Computed values

Compound	Case	Functional	Remark	Result
diamond (carbon)	F on a lattice site, charge -1, spin 1, about C3v symmetry, nucleus: C with 4 C at 1.54 to 1.56 Å, 2.56 Å from the atom with the most spin, mean of 6 alike	DD-PBE0 on HSE06 geometries	-	isotropic HFCC for ¹³C 4.24 MHz; anisotropic ¹³C HFC A_aniso (A∥ = A_iso + 2A_aniso) 0.64 MHz; spin-up minus spin-down electron count in the atom's Voronoi cell 0.006 electrons
4H-silicon carbide	complex formed by substitutional N on the C site and a N interstitial defect, 4H polytype, charge +1, spin 1/2, on the quasi-cubic site of C, about Cs symmetry, nucleus: C with 4 Si at 1.85 to 1.89 Å, 2.77 Å from the atom with the most spin, mean of 2 alike	r2SCAN on HSE06 geometries	in a test radical the isotropic part was over 25% off the all-electron value	isotropic HFCC for ¹³C 17.1 MHz; anisotropic ¹³C HFC A_aniso (A∥ = A_iso + 2A_aniso) 2.85 MHz